DFT results

| crystal | space group | system | functional | remark | net spin magnetisation per cell [Bohr magnetons] | max. atomic spin moment m_s [Bohr magnetons] |
|---|---|---|---|---|---|---|
| Ag2SeO3 | P21/c | antimony incorporated on the selenium sublattice, 1 out of 8 | r²SCAN+rVV10 | - | 1 | 0.382 |
| Zn3Cd2Mg2O7 | R3m | neutral magnesium vacancy defect (site 1 of 2), 42-atom supercell | r²SCAN+rVV10 | doubtful: the moment doesn't fit the electron count, so bands are partly filled on this k-mesh | 1.878 | 0.324 |
| Sc3GaAl2N6 | P3m1 | C substituting for N (site 6 of 6), 1 in 18 | DFT (PBEsol) | - | 1 | 0.453 |
| GaBP2 | P-4m2 | Si substituting for P, 1 in 16 | hybrid DFT (HSE06) | doubtful | 0.000 | 0.000 |
| InSiTe3 | P-31m | bismuth incorporated on the silicon sublattice, 8.33% Bi doping | r²SCAN+D4 | doubtful | 0.500 | 0.095 |
| HfSeH2 | R3m | neutral Hf vacancy, 32-atom cell | N12 | doubtful | 0.444 | 0.115 |
| ULi6O6 | R-3m | fluorine incorporated on the oxygen sublattice, 1 out of 24 | DFT (PBEsol) | - | 1 | 0.534 |
| In3Ga2N5 | Cm | neutral N interstitial, 30-atom cell | DFT (LDA) | doubtful: the moment doesn't fit the electron count, so bands are partly filled on this k-mesh | 1.125 | 0.497 |
| akimotoite (MgSiO3) | R-3 | Zr substituting for Mg, 1 in 8 | r²SCAN+D3(BJ)-ATM | - | 2 | 0.936 |
| BaB6 | Pm-3m | chlorine incorporated on the boron sublattice, 2.08% Cl doping | DFT (LDA) | doubtful | 0.130 | 0.015 |
| theta-Al2O3 | - | erbium incorporated on the aluminum sublattice (4-fold site), 1 out of 24 | DFT (PBEsol) | - | 3 | 2.862 |
| tetragonal scheelite VBiO4 | - | tellurium incorporated on the vanadium sublattice, 1 out of 4 | DFT (r2SCAN) | - | 1 | 0.207 |
| PbP2O6 | P21/c | neutral phosphorus vacancy defect (site 1 of 4), 72-atom supercell | DFT (PBEsol) | - | 1 | 0.302 |
| CsF2 | I4/mmm | neutral F vacancy (5-fold site), 30-atom cell | r²SCAN+D4 | - | 1 | 0.529 |
| In7GaP4As4 | Pmm2 | neutral P interstitial, 32-atom cell | DFT (LDA) | doubtful: the moment doesn't fit the electron count, so bands are partly filled on this k-mesh | 0.500 | 0.179 |
| Cu3CsS2 | P-3m1 | arsenic incorporated on the sulfur sublattice, 1 out of 12 | AM05 | doubtful | 0.417 | 0.059 |